{"compound": "ZrHfN2", "space_group": "Pmma, #51", "method": "DFT-LDA", "remark": "doubtful: it includes the strain energy of another functional's geometry", "formation energy [eV/atom]": -2.13}